DFT results

Calculations on the ordered K0.6Na0.4I (010) surface in Immm (3.4 Å film) with r2SCAN yield an IP of 5.9 eV.
Calculations on the ordered Rb0.5K0.5Cl (110) surface in Fm-3m (5.4 Å film) with PBEsol yield an IP of 5.5 eV.